crystal & space group & case & theory & remark & result \\
\hline
Y6MoO12 & R-3 & electrons & HSE06+SOC & The electrons are so heavy that they may hop rather than move in bands, which the calculation assumes & Seebeck coefficient at 900 K (doping 1e+18 per cm³) -803 μV/K; Seebeck coefficient at 900 K (doping 1e+19 per cm³) -604 μV/K; Seebeck coefficient at 900 K (doping 1e+20 per cm³) -406 μV/K; Seebeck coefficient at 900 K (doping 1e+21 per cm³) -205 μV/K \\
Cu2In2Te3S & C2, No. 5 & electron transport & HSE06+SOC & - & Seebeck coefficient at 900 K (doping 1e+18 per cm³) -384 μV/K; Seebeck coefficient at 900 K (doping 1e+19 per cm³) -213 μV/K; Seebeck coefficient at 900 K (doping 1e+20 per cm³) -132 μV/K \\
RbCuPdSe5 & P2_1/m, No. 11 & electron transport & r2SCAN+SOC & The undoped crystal's own electrons and holes change the coefficient by 10 μV/K or more up to 10¹⁸ per cm³ at 900 K, and the second set's often at heavier doping and lower temperature too. Those values hang on the gap, and on giving electrons and holes the same relaxation time. r2SCAN usually makes a gap too narrow. HSE06 gives these bands a gap of 1.75 eV & Seebeck coefficient at 900 K (doping 1e+18 per cm³) -520 μV/K; Seebeck coefficient at 900 K (doping 1e+19 per cm³) -510 μV/K; Seebeck coefficient at 900 K (doping 1e+20 per cm³) -317 μV/K; Seebeck coefficient at 900 K (doping 1e+21 per cm³) -140 μV/K \\
Sr3Ga4O9 & P-1, No. 2 & hole carriers & r2SCAN+SOC & The holes are so heavy that they may hop rather than move in bands, which the calculation assumes & Seebeck coefficient at 900 K (doping 1e+18 per cm³) 833 μV/K; Seebeck coefficient at 900 K (doping 1e+19 per cm³) 635 μV/K; Seebeck coefficient at 900 K (doping 1e+20 per cm³) 437 μV/K; Seebeck coefficient at 900 K (doping 1e+21 per cm³) 242 μV/K \\
Ag2CdSiTeS3 & Cm & holes & r2SCAN+SOC & The undoped crystal's own electrons and holes change the coefficient by 10 μV/K or more up to 10¹⁸ per cm³ at 900 K, and the second set's often at heavier doping and lower temperature too. Those values hang on the gap, and on giving electrons and holes the same relaxation time. r2SCAN usually makes a gap too narrow. HSE06 gives these bands a gap of 1.49 eV & Seebeck coefficient at 900 K (doping 1e+18 per cm³) 581 μV/K; Seebeck coefficient at 900 K (doping 1e+19 per cm³) 508 μV/K; Seebeck coefficient at 900 K (doping 1e+20 per cm³) 312 μV/K; Seebeck coefficient at 900 K (doping 1e+21 per cm³) 125 μV/K \\
KBaPO4 & Pnma, No. 62 & electron transport & HSE06+SOC & - & Seebeck coefficient at 900 K (doping 1e+18 per cm³) -542 μV/K; Seebeck coefficient at 900 K (doping 1e+19 per cm³) -345 μV/K; Seebeck coefficient at 900 K (doping 1e+20 per cm³) -162 μV/K \\
BeCdSn2P4 & I-4 & holes & r2SCAN+SOC & - & Seebeck coefficient at 900 K (doping 1e+18 per cm³) 657 μV/K; Seebeck coefficient at 900 K (doping 1e+19 per cm³) 467 μV/K; Seebeck coefficient at 900 K (doping 1e+20 per cm³) 278 μV/K; Seebeck coefficient at 900 K (doping 1e+21 per cm³) 125 μV/K \\
Ba4Ta2WO12 & R3m & electrons & HSE06+SOC & - & Seebeck coefficient at 900 K (doping 1e+18 per cm³) -710 μV/K; Seebeck coefficient at 900 K (doping 1e+19 per cm³) -512 μV/K; Seebeck coefficient at 900 K (doping 1e+20 per cm³) -317 μV/K; Seebeck coefficient at 900 K (doping 1e+21 per cm³) -154 μV/K \\
Rb2SrCr2O8 & R-3m & electrons & HSE06+SOC & - & Seebeck coefficient at 900 K (doping 1e+18 per cm³) -820 μV/K; Seebeck coefficient at 900 K (doping 1e+19 per cm³) -622 μV/K; Seebeck coefficient at 900 K (doping 1e+20 per cm³) -424 μV/K; Seebeck coefficient at 900 K (doping 1e+21 per cm³) -226 μV/K \\
Cu2B2Se3S & C2, No. 5 & hole carriers & HSE06+SOC & - & Seebeck coefficient at 900 K (doping 1e+18 per cm³) 622 μV/K; Seebeck coefficient at 900 K (doping 1e+19 per cm³) 426 μV/K; Seebeck coefficient at 900 K (doping 1e+20 per cm³) 246 μV/K; Seebeck coefficient at 900 K (doping 1e+21 per cm³) 130 μV/K \\
Ga2TiO5 & P21 & electrons & HSE06+SOC & - & Seebeck coefficient at 900 K (doping 1e+18 per cm³) -739 μV/K; Seebeck coefficient at 900 K (doping 1e+19 per cm³) -541 μV/K; Seebeck coefficient at 900 K (doping 1e+20 per cm³) -343 μV/K; Seebeck coefficient at 900 K (doping 1e+21 per cm³) -154 μV/K \\
ScV3O9 & C2/c, No. 15 & hole carriers & r2SCAN+SOC & The holes are so heavy that they may hop rather than move in bands, which the calculation assumes & Seebeck coefficient at 900 K (doping 1e+18 per cm³) 842 μV/K; Seebeck coefficient at 900 K (doping 1e+19 per cm³) 643 μV/K; Seebeck coefficient at 900 K (doping 1e+20 per cm³) 445 μV/K; Seebeck coefficient at 900 K (doping 1e+21 per cm³) 246 μV/K \\
LaRh3Si2 & P6/mmm, No. 191 & hole carriers & r2SCAN+SOC & The undoped crystal's own electrons and holes change the coefficient by 10 μV/K or more up to 10²¹ per cm³ at 300 K, up to 10²¹ at 600 K and up to 10²¹ at 900 K, and the second set's often at heavier doping and lower temperature too. Those values, of which some even have their sign reversed, hang on the overlap, and on giving electrons and holes the same relaxation time & Seebeck coefficient at 900 K (doping 1e+18 per cm³) -2 μV/K; Seebeck coefficient at 900 K (doping 1e+19 per cm³) -2 μV/K; Seebeck coefficient at 900 K (doping 1e+20 per cm³) -2 μV/K; Seebeck coefficient at 900 K (doping 1e+21 per cm³) -1 μV/K \\
BaNiC2 & Amm2, No. 38 & hole carriers & r2SCAN+SOC & The undoped crystal's own electrons and holes change the coefficient by 10 μV/K or more up to 10¹⁸ per cm³ at 300 K, up to 10²⁰ at 600 K and up to 10²⁰ at 900 K, and the second set's often at heavier doping and lower temperature too. Those values, of which some even have their sign reversed, hang on the gap, and on giving electrons and holes the same relaxation time. r2SCAN usually makes a gap too narrow. HSE06 gives these bands a gap of 0.77 eV & Seebeck coefficient at 900 K (doping 1e+18 per cm³) -77 μV/K; Seebeck coefficient at 900 K (doping 1e+19 per cm³) -52 μV/K; Seebeck coefficient at 900 K (doping 1e+20 per cm³) 148 μV/K; Seebeck coefficient at 900 K (doping 1e+21 per cm³) 181 μV/K \\
ZnAlAsSe & R3m & holes & HSE06+SOC & - & Seebeck coefficient at 900 K (doping 1e+18 per cm³) 652 μV/K; Seebeck coefficient at 900 K (doping 1e+19 per cm³) 455 μV/K; Seebeck coefficient at 900 K (doping 1e+20 per cm³) 269 μV/K; Seebeck coefficient at 900 K (doping 1e+21 per cm³) 124 μV/K \\
monoclinic SiP2O7 & - & hole carriers & r2SCAN+SOC & The holes are so heavy that they may hop rather than move in bands, which the calculation assumes & Seebeck coefficient at 900 K (doping 1e+18 per cm³) 792 μV/K; Seebeck coefficient at 900 K (doping 1e+19 per cm³) 594 μV/K; Seebeck coefficient at 900 K (doping 1e+20 per cm³) 395 μV/K; Seebeck coefficient at 900 K (doping 1e+21 per cm³) 193 μV/K \\